First-principles data

We ran r2SCAN on Co2SiGe [P21] (lattice parameters set to Ru2SiGe values) and found that its nearest-neighbor distance averaged over all atoms is 2.311 Å and its mean bond length between the Co site and its 13 nearest neighbours is 2.748 Å. We ran r2SCAN on Mn6RuPd [Pm-3] (lattice parameters set to V6RuPd values) (remark: doubtful) and found that its nearest-neighbor distance averaged over all atoms is 2.446 Å and its mean bond length between the Mn site and its 14 nearest neighbours is 2.769 Å. When SbInO3 [Pnma] (+1.2% shear deformation between [010] and [001]) is calculated with HSE06, the nearest-neighbor distance averaged over all atoms is 2.053 Å, the distance from antimony to the closest atom in its first coordination shell is 2.004 Å and the d_max from Sb to its first coordination shell is 2.046 Å. When tin ditelluride (SnTe2) [Pa-3] (+3% equibiaxial strain in (111), other strain components zero) is calculated with r2SCAN, the nearest-neighbor distance averaged over all atoms is 2.943 Å, the distance from tin to the closest atom in its first coordination shell is 3.267 Å and the d_max from Sn to its first coordination shell is 3.296 Å. When NbS2 [P-6m2] (+1.5% shear strain between [11-20] and [1-100]) is calculated with r2SCAN+D3(BJ), the nearest-neighbor distance averaged over all atoms is 2.465 Å, the distance from sulfur to the closest atom in its first coordination shell is 2.462 Å and the d_max from S to its first coordination shell is 2.478 Å. We ran r2SCAN on Zn5S3Se2 [R3m] (-2.25% uniaxial strain along [0001], other dimensions held) and found that its nearest-neighbor distance averaged over all atoms is 2.340 Å, its distance from selenium to the closest atom in its first coordination shell is 2.398 Å and its d_max from Se to its first coordination shell is 2.428 Å. When M'-type lutetium tantalate (+1.5% equibiaxial strain in (010), other strain components zero) is calculated with r2SCAN, the nearest-neighbor distance averaged over all atoms is 1.985 Å, the distance from oxygen to the closest atom in its first coordination shell is 1.882 Å and the d_max from O to its first coordination shell is 1.995 Å. When Ru2Pt2PdMn2Ni [C2/m] (on the lattice of Fe2Pt2PdMn2Ni) is calculated with r2SCAN, the nearest-neighbor distance averaged over all atoms is 2.659 Å and the mean bond length between the Ru site and its 12 nearest neighbours is 2.707 Å. When InCoGaF6 [C2] is calculated with HSE06 (remark: doubtful: two programs disagree under PBEsol), the nearest-neighbor distance averaged over all atoms is 2.021 Å and the length of lattice vector c is 6.064 Å. We ran rev-vdW-DF2 on bismuth bromide (BiBr3) [P21/c] ([010] axis strained by +1%, remaining dimensions unchanged) and found that its nearest-neighbor distance averaged over all atoms is 2.894 Å, its distance from bismuth to the closest atom in its first coordination shell is 2.892 Å and its d_max from Bi to its first coordination shell is 2.900 Å. We ran r2SCAN on inverse perovskite Sc3InN ([001] axis strained by +1.5%, remaining dimensions unchanged) and found that its nearest-neighbor distance averaged over all atoms is 2.423 Å, its distance from scandium to the closest atom in its first coordination shell is 2.232 Å and its d_max from Sc to its first coordination shell is 2.265 Å. We ran r2SCAN on InCu5 [P-3m1] (lattice parameters set to AgCu5 values) and found that its nearest-neighbor distance averaged over all atoms is 2.508 Å and its mean bond length between the In site and its 12 nearest neighbours is 2.723 Å. When Mn2Al3Ga3 [C222] (+2.4% biaxial strain in the (001) plane, other dimensions held) is calculated with PBEsol, the nearest-neighbor distance averaged over all atoms is 2.626 Å, the distance from manganese to the closest atom in its first coordination shell is 2.618 Å and the d_max from Mn to its first coordination shell is 2.770 Å. We ran r2SCAN+D3(BJ) on TeBr [C2/m] (+1.12% shear deformation between [010] and [100]) and found that its nearest-neighbor distance averaged over all atoms is 2.744 Å, its distance from bromine to the closest atom in its first coordination shell is 2.569 Å and its d_max from Br to its first coordination shell is 2.940 Å. We ran PBEsol on HgSbP [R3m] (lattice parameters set to HgAsP values) and found that its nearest-neighbor distance averaged over all atoms is 2.748 Å and its mean bond length between the Sb site and its 3 nearest neighbours is 2.521 Å. When Ni2AuIn [P4/mmm] (+1.5% biaxial strain in the (100) plane, other dimensions held) is calculated with r2SCAN, the nearest-neighbor distance averaged over all atoms is 2.707 Å, the distance from indium to the closest atom in its first coordination shell is 2.707 Å and the d_max from In to its first coordination shell is 2.856 Å.